| Compound | Space group | Method | Result |
|---|---|---|---|
| Sc₄Mg₃Pd | P4/mmm | DFT (r2SCAN) | molecular-field ordering temperature 85 K; Curie–Weiss temperature 70 K; bandwidth of spin-wave excitations 241 meV |
| Y₂PdGa₆ | Fm3̄m | DFT (r2SCAN) | 4p-projected electron count per Ga site in the occupied bands 2.1; DOS-weighted average of E − EF over occupied Ga 4p states -3.70 eV |